Calculated properties

In4Se3S (R3m), -0.8% biaxial strain in the (0001) plane by r²SCAN+D3(BJ) -> mean electron mass 0.12 m_e
orthorhombic tridymite (silicon dioxide) (C2221, no. 20), +2% strain applied along the [010] axis by DFT-LDA -> mean electron mass 0.71 m_e; vs lab value: SiO2 (amorphous): electron mass = 0.5 m_e (film, tunnelling effective mass, thermally grown thin oxide, Fowler-Nordheim tunnelling)
SnPtS4 (P-3m1), +2% biaxial strain in the (0001) plane, other dimensions held by PBE+D3(BJ) -> mean electron mass 0.42 m_e
SnCs2GeBr6 (P4/m, no. 83), +0.8% biaxial strain parallel to (100) by DFT-LDA (remark: doubtful: the gap is so narrow that the bands may be inverted) -> mean electron mass 0.08 m_e
Ga3In2P5 (R3m, no. 160), -2.25% biaxial strain parallel to (0001) by DFT (PBEsol) -> mean electron mass 0.09 m_e
AlGaCdSe4 (I-4, no. 82) by r²SCAN+D4 -> mean electron mass 0.19 m_e
B-tantalum(V) oxide, under 4 GPa by DFT (PBEsol) -> mean electron mass 1.50 m_e
SnGe4SiN8 (Pm, no. 6), -1.6% strain applied along the [100] axis by DFT (PBEsol) -> mean electron mass 0.26 m_e